Calculated properties

AgRuO₃ [R3̄] was studied in r²SCAN, where its net spin moment equals 0.0 μB per atom. Within r2SCAN+rVV10, NaSnCl₃ [R3c] is found to have a net spin moment of 0.0 μB per atom. TaMoNi6 [Pmm2] was studied in r²SCAN, where its net spin moment equals 0.0 μB per atom. Na₃Ca₂WO₆ [C2/m] was studied in r2SCAN+U, where its net spin moment equals 0.0 μB per atom.